Crystal  Symmetry  System  Functional  Remark  Result
Ba-substituted perovskite SrTiO3 (1 Ba on Sr sites per 4 formula units)  -  (111) film clamped to the lattice of SrRuO3, space group Pm, pseudocubic axes a ≤ b ≤ c  r2SCAN+rVV10  this method missed its lab check; functionals disagree on how polar it is; for one orientation of the dopants; the cell is polar, so this may be a frozen ferroelectric's response; r2SCAN+rVV10 missed a lab check of how strain shifts anatase's soft mode; omits the quantum motion that keeps real SrTiO3 non-polar  soft-mode frequency along a 87 cm-1; soft-mode frequency along b 87 cm-1; soft-mode frequency along c 87 cm-1; soft-mode share of the ionic permittivity along a 0.83; soft-mode share of the ionic permittivity along b 0.10; soft-mode share of the ionic permittivity along c 0.10
splitting of chemisorbed CH3NH into adsorbed CH3N and a hydrogen adatom on Si-terminated MoSi2(112) with the tetragonal structure  -  -  harmonic transition-state theory on rev-vdW-DF2  this method missed its lab check on barriers  log10 of the forward rate constant in s⁻¹ (200 °C) -3.1; log10 of the forward rate constant in s⁻¹ (300 °C) -0.4; log10 of the forward rate constant in s⁻¹ (400 °C) 1.4; log10 of the backward rate constant in s⁻¹ (300 °C, per site at unit coverages) -1.2
a free-standing (011) film of 8 cation layers cut from monoclinic (P21/c) ZrO2  -  with 3 H2O taken up on each face per 38 Å² cell  r2SCAN+rVV10  not checked against measurements  effective coordination number in cation layer 1 (counted from the surface, mean of both faces) 6.6; effective coordination number in cation layer 2 (counted from the surface, mean of both faces) 6.4; effective coordination number in cation layer 3 (counted from the surface, mean of both faces) 6.6; effective coordination number in cation layer 4 (counted from the surface, mean of both faces) 6.6
β-Mo2N(001) surface reaction Mo(NH)Cl(ad) + H(ad) → Mo(NH)(ad) + HCl(ad) (Mo/N termination)  -  -  RPBE//rev-vdW-DF2  this method puts whole depositions too far uphill; the program warned about an electronic state  reaction energy (each species adsorbed separately) 2.76 eV
gas-phase reaction Sc(NiPr2)3 → Sc(NHiPr)(NiPr2)2 + propene  -  -  ωB97M-V//PBE0-D3(BJ)  not checked against measurements  reaction enthalpy at 298 K 68.3 kJ/mol; Gibbs energy of reaction at 298 K and 1 bar 5 kJ/mol; Gibbs energy of reaction at 500 K and 1 bar -38 kJ/mol; Gibbs energy of reaction at 700 K and 1 bar -79 kJ/mol
one Mo atom on free-standing pristine graphene, at 6% biaxial tension  -  -  r2SCAN+rVV10  not checked against measurements; assumes that the spin changes freely  barrier to pass through the sheet from where it lands 3.33 eV
cubic Pt2ZrIn  Fm-3m  relaxed using the r2SCAN functional  LAK  the lattice has imaginary phonons at 295 K in one or more functionals  mean Fermi velocity 7.10 ×10⁵ m/s
gas-phase reaction AsH2(OtBu) → AsH2 + OtBu  -  -  a collision-limit estimate on CCSD(T)//PBE0-D3(BJ)  not checked against measurements  log10 of an upper bound on the high-pressure rate constant in s⁻¹ (200 °C) -12.1; log10 of an upper bound on the high-pressure rate constant in s⁻¹ (300 °C) -6.7; log10 of an upper bound on the high-pressure rate constant in s⁻¹ (400 °C) -3.0
breaking of the Si-N bond in a cluster model of SiBN, Si(NH2)3-NHBH2, on reaction with H3PO4 in the aqueous phase  -  3 added explicit waters, c(etchant) = 1 mol/L, along the associative path  LC-ωPBE-D3(BJ)/SMD//B3LYP-D4  this method missed its lab check  Gibbs energy of the reactant complex relative to the separated reactants (25 °C) -14.9 kJ/mol; Gibbs energy of the first transition state relative to the separated reactants (Si-O forms and H transfer, 25 °C) 16.6 kJ/mol; Gibbs energy of the first intermediate relative to the separated reactants (adduct, 25 °C) -78.6 kJ/mol; Gibbs energy of the second transition state relative to the separated reactants (H transfer, 25 °C) 14.0 kJ/mol; Gibbs energy of the second intermediate relative to the separated reactants (adduct, 25 °C) 12.6 kJ/mol; Gibbs energy of the third transition state relative to the separated reactants (Si-N breaks, 25 °C) 19.6 kJ/mol
diamond cubic Si  Fd-3m  Cu_Si center, charge +1, spin 1, about C3v symmetry, nucleus: Si with 4 Si at 2.35 to 2.39 Å, 3.87 Å from the atom with the most spin, mean of 3 alike  hybrid DFT (HSE06)  the ground state is unsure; the isotropic part lacks core polarization  principal ²⁹Si hyperfine value (smallest in size) -1.68 MHz; principal ²⁹Si hyperfine value (middle in size) -2.10 MHz; principal ²⁹Si hyperfine value (largest in size) -5.86 MHz
gas-phase reaction MoOCl2 → MoOCl + Cl  -  -  r2SCAN+rVV10//PBE0-D3(BJ)  -  reaction enthalpy at 298 K 435.2 kJ/mol
the reaction Al(CH3)2Cl* + RuCl2(CO)3* → Al(CH3)2Cl2* + RuCl(CO)3* on Al-terminated RuAl(100)  -  -  optB88-vdW//rev-vdW-DF2  the same calculation in rev-vdW-DF2 missed its lab check; close to its periodic image, so may depend on the cell's size; no saddle, as the path falls straight to the products  energy of the proposed path's top above the separately adsorbed reactants 0.14 eV